Computed values

* Mo2SeS3 (P-6m2), (0001) surface, ending in S over Mo, S and Se, from the bulk band edges: r2SCAN+rVV10 ionization energy 5.4 eV
* hexagonal perovskite Ba₅Ta₄O₁₅, (011̄1) slab, top layer O, then Ba, from the bulk band edges: HSE06 ionization energy 4.4 eV
* monoclinic Ag1 In1 Mg2 Se4 (Cm), (1 1 0) slab, top layer Ag, then Se, from the bulk band edges: HSE06 ionization energy 5.7 eV
* monoclinic calcium dioxide (C2/c), (1 1 0) slab, top layer CaO, then 2 O, from the bulk band edges: r2SCAN ionization energy 4.9 eV
* cubic Al1 In3 Sb4 (P4̄3m), (1 0 0) slab, top layer half a layer of In, then 2 Sb, from the bulk band edges: HSE06 ionization energy 4.7 eV
* FeB2O4 (P-1), (001) surface, ending in O over B, from the bulk band edges: HSE06 ionization energy 6.6 eV
* tetragonal As1 O8 Sc2 V1 (I4̄m2), (1 0 1) slab, top layer Sc, then 2 O, O and OAs, from the bulk band edges: r2SCAN ionization energy 7.0 eV
* As2O3 (P21), (30-1) surface, ending in O over O and AsO, from the bulk band edges: HSE06 ionization energy 6.6 eV
* scheelite-type silver pertechnetate (I4₁/a), (1 0 1) slab, top layer Ag, then O, from the bulk band edges: HSE06 ionization energy 7.5 eV
* rhombohedral Ba3 O9 W2 (R3̄c), (101̄1) slab, top layer O (out of BaO₂), then BaO (out of BaO₂) and O, from the bulk band edges: r2SCAN ionization energy 6.5 eV
* rhombohedral Cs3 H18 N9 Y2 (R3̄c), (112̄0) slab, top layer 2 H, then 2 H and 2 Cs, from the bulk band edges: r2SCAN ionization energy 3.8 eV
* tetragonal Be1 Cd4 Te5 (I4̄), (1 1 0) slab, top layer half a layer of Te, then Cd, from the bulk band edges: r2SCAN+rVV10 ionization energy 5.9 eV
* orthorhombic Ba1 C2 Ca2 F2 O6 (Cmcm), (1 0 0) slab, top layer half a layer of BaF₂, then CaO, from the bulk band edges: r2SCAN ionization energy 5.8 eV
* orthorhombic Ba1 F4 Fe1 (Cmc2₁), (1 1 0) slab, top layer F, then Ba, from the bulk band edges: HSE06 ionization energy 4.0 eV
* orthorhombic Ga2 Ge1 O4 (Ama2), (1 0 0) slab, top layer GeO, then O, from the bulk band edges: HSE06 ionization energy 7.3 eV
* triclinic C₁₈H₂₀N₄NiO₆ (P1̄), (1̄ 1 1) slab, top layer 2 H, then 2 H and HO, from the bulk band edges: HSE06 ionization energy 5.7 eV
* scheelite-type calcium molybdenum oxide (I4₁/a), (0 0 1) slab, top layer 2 O, then CaMo, from the bulk band edges: r2SCAN ionization energy 7.8 eV
* monoclinic Gd1 H1 O5 S1 (P2₁/c), (1 0 2̄) slab, top layer O, then O and H, from the bulk band edges: HSE06 ionization energy 8.8 eV
* monoclinic sodium orthothioborate (C2/c), (1 1 1̄) slab, top layer S, then Na, from the bulk band edges: HSE06 ionization energy 5.5 eV
* chalcopyrite GaAlAs₂ (I4̄2d), (1 0 1) slab, top layer half a layer of As, then Ga, As and Al, from the bulk band edges: HSE06 ionization energy 5.3 eV
* monoclinic Al1 Cr1 La3 S7 (P2₁), (1 0 1̄) slab, top layer 0.5 S (out of LaS), then half a layer of Cr, S, S, LaS₀.₅ (out of LaS) and LaS, from the bulk band edges: HSE06 ionization energy 5.4 eV
* orthorhombic Bi1 O3 Sb1 (Pnnm), (0 1 0) slab, top layer Bi, then O, from the bulk band edges: r2SCAN+rVV10 ionization energy 5.0 eV
* orthorhombic iron cobaltite (Imma), (1 1 0) slab, top layer half a layer of Co, then CoFeO₄, from the bulk band edges: r2SCAN+U ionization energy 5.1 eV
* Ag2AlBS4 (I-4), (110) surface, ending in S over AgAl, from the bulk band edges: r2SCAN ionization energy 6.0 eV